Compound, Space group, Functional, Remark, Result
fcc Au(111) deposited on rhombohedral TiNb3O6(10-11), -, r²SCAN+rVV10 with HSE06 band edges, this method failed a lab check: a barrier's change between two metals on one substrate, electron Schottky barrier 0.971 eV; hole Schottky barrier 0.377 eV
antiperovskite Sr3BiN(110) on top of tetragonal CuInSe2(101), -, r²SCAN+rVV10 with HSE06 band edges, -, ΔEv (Sr3BiN relative to CuInSe2) 0.668 eV; ΔEc (Sr3BiN relative to CuInSe2) 0.651 eV
GaN/In0.25Al0.0625Ga0.6875N on a (10−10) GaN substrate, -, HSE06 with spin–orbit coupling, -, ΔEc (In0.25Al0.0625Ga0.6875N relative to GaN) -0.519 eV; calculated band gap Eg of GaN 3.22 eV; calculated band gap Eg of In0.25Al0.0625Ga0.6875N 2.47 eV
TiSi2(021) (Cmcm)/CdSb-type ZnAs(100) stack, -, r²SCAN+rVV10, this method failed a lab check: work of separation, ideal work of separation 1.21 J m⁻²
post-perovskite CaPtO3(010)/rhombohedral RbTbSe2(0001) stack, -, r²SCAN+rVV10, -, ideal work of separation 1.81 J m⁻²; shortest interatomic distance across the interface 2.53 angstrom; interface dipole Δ 1.21 eV
vertical WSeS/SnS2 heterostructure of monolayers, -, r²SCAN+rVV10, -, binding energy between the layers 14.9 meV Å⁻²; separation between the two sheets 3.39 angstrom; interface dipole Δ 0.00677 eV
monoclinic BiVO4(010) on top of orthorhombic Gd3NbO7(010), -, r²SCAN+rVV10 with HSE06 band edges, 4f levels left out, ΔEv (BiVO4 relative to Gd3NbO7) -0.736 eV; ΔEc (BiVO4 relative to Gd3NbO7) -1.86 eV
I4/mcm Hf2Si(101) on F-43m ZnSe(110), -, r²SCAN+rVV10, -, shortest interatomic distance across the interface 2.44 angstrom; interface dipole Δ -1.36 eV
W on a Si(111) substrate, -, r2SCAN, -, interface energy per unit area 1.35 J m⁻²
Li2Tl, "Cmcm, #63", r2SCAN, -, shear modulus G 19 GPa; modulus of elasticity 47 GPa
orthorhombic AlGaN2(100) [wurtzite (11-20)]/columbite MgNb2O6(100) stack, -, r²SCAN+rVV10, -, ideal work of separation 1.77 J m⁻²; shortest interatomic distance across the interface 1.97 angstrom; interface dipole Δ 2.79 eV
Fm-3m CsF(100) on Pm-3m CsPbF3(100), -, r²SCAN+rVV10 with HSE06 band edges, -, ΔEv (CsF relative to CsPbF3) -3.57 eV; ΔEc (CsF relative to CsPbF3) 1.02 eV
"cubic ZnS(110) on top of cubic AgCl(110), coincidence cell 4", -, r²SCAN+rVV10 with HSE06 band edges, -, ΔEv (ZnS relative to AgCl) -0.448 eV; ΔEc (ZnS relative to AgCl) 0.597 eV
fcc Pd(100) deposited on tetragonal AgIn5Se8(001), -, r²SCAN+rVV10 with HSE06 band edges, this method failed a lab check: a barrier's change between two metals on one substrate, electron Schottky barrier 0.454 eV; hole Schottky barrier 0.727 eV
rhombohedral IrF3(10-14)/tetragonal BaTiO3(110) stack, -, r²SCAN+rVV10, -, ideal work of separation 2.67 J m⁻²; shortest interatomic distance across the interface 1.89 angstrom; interface dipole Δ 2.54 eV
vertical Bi2Te2S/BiTeCl heterostructure of monolayers, -, HSE06 with r²SCAN's spin-orbit shift, -, calculated band gap Eg of BiTeCl 1.54 eV
vertical MoTe2/PtTeS heterostructure of monolayers, -, r²SCAN+rVV10 with HSE06 band edges, "unreliable, as it has next to no gap", ΔEc (MoTe2 relative to PtTeS) 1.16 eV
"P-3m1 Nd2O3(0001) on F-43m GaAs(111)A, fit 2", -, r²SCAN+rVV10 with HSE06 band edges, 4f levels left out, ΔEv (Nd2O3 relative to GaAs) -2.95 eV; ΔEc (Nd2O3 relative to GaAs) 1.02 eV
Fm-3m YB12(111) on Fd-3m LaRh2(111), -, r²SCAN+rVV10, -, ideal work of separation 4.43 J m⁻²; shortest interatomic distance across the interface 2.33 angstrom; ΔΦ (YB12 relative to LaRh2) 2.81 eV
cubic LuPd(110)/hexagonal La(0001) stack, -, r²SCAN+rVV10, -, ideal work of separation 2.01 J m⁻²; shortest interatomic distance across the interface 2.94 angstrom; ΔΦ (LuPd relative to La) 0.209 eV
"I-43d Cu15Si4(110) on P42/mnm MoO2(100), fit 2", -, r²SCAN+rVV10, -, ideal work of separation 1.28 J m⁻²; shortest interatomic distance across the interface 1.88 angstrom; ΔΦ (Cu15Si4 relative to MoO2) -1.64 eV
F-43m LiAlSi(110) on F-43m ZnSe(110), -, r²SCAN+rVV10 with HSE06 band edges, -, ΔEv (LiAlSi relative to ZnSe) 1.86 eV; ΔEc (LiAlSi relative to ZnSe) -0.0172 eV
"tetragonal TiGa3(001) deposited on cubic Cu3NbS4(110), coincidence cell 3", -, r²SCAN+rVV10 with HSE06 band edges, this method failed a lab check: a barrier's change between two metals on one substrate, electron Schottky barrier 1.01 eV; hole Schottky barrier 1.57 eV
CaPtGa, "Pnma, #62", r2SCAN, -, shear modulus G 26 GPa; modulus of elasticity 70 GPa